Calculated properties

* trigonal Zn3Cd3SeTe5 in P3m1, No. 156, P = 0.5 GPa: r2SCAN0 calculated VBM–CBM gap 2.1 eV
* Bi4S4I3Cl in P3m1: rVV10 mean atomic volume 33 A^3/atom